With HSE, we obtain for Al on Si's site next to interstitial Li in α-quartz SiO2 [P3221] (charge +1, spin 1/2, about C1 symmetry, nucleus: Si with 4 O at 1.60 to 1.64 Å, 3.85 Å from the atom with the most spin) (remark: HSE06, which gave the structure, may spread the hole too far; the isotropic part lacks core polarization) a ²⁹Si HFC Axx (principal value of smallest magnitude) of 3.91 MHz, an intermediate-magnitude principal value of the ²⁹Si hyperfine tensor of 5.31 MHz and a largest-magnitude principal value of the ²⁹Si hyperfine tensor of 5.46 MHz.

With HSE, we obtain for bismuth at a substitutional site paired with carbon at a substitutional site in elemental silicon (Si) (charge 0, spin 1/2, about C3v symmetry, nucleus: Si with 4 Si at 2.35 to 2.36 Å, 5.6 Å from the atom with the most spin, mean of 3 alike) (remark: the isotropic part lacks core polarization) a ²⁹Si HFC Axx (principal value of smallest magnitude) of -15.6 MHz, an intermediate-magnitude principal value of the ²⁹Si hyperfine tensor of -15.9 MHz and a largest-magnitude principal value of the ²⁹Si hyperfine tensor of -18.0 MHz.

With HSE, we obtain for a platinum interstitial defect in 4H-carborundum [P63mc] (4H polytype, charge +1, spin 1/2, about C1 symmetry, nucleus: Si with 3 C at 1.79 to 2.03 Å and 1 Pt at 2.14 Å, 2.95 Å from the atom with the most spin) (remark: the isotropic part lacks core polarization) a ²⁹Si HFC Axx (principal value of smallest magnitude) of -35.6 MHz, an intermediate-magnitude principal value of the ²⁹Si hyperfine tensor of -38.7 MHz and a largest-magnitude principal value of the ²⁹Si hyperfine tensor of -46.1 MHz.

Calculations on Mg on Si's site next to Ti on Si's site in beta-Si3N4 [P63/m] (charge -1, spin 1/2, about C1 symmetry, nucleus: Si with 4 N at 1.73 to 1.74 Å, 3.33 Å from the atom with the most spin) with HSE (remark: the isotropic part lacks core polarization) yield a ²⁹Si HFC Axx (principal value of smallest magnitude) of 2.25 MHz, an intermediate-magnitude principal value of the ²⁹Si hyperfine tensor of 3.93 MHz and a largest-magnitude principal value of the ²⁹Si hyperfine tensor of 4.09 MHz.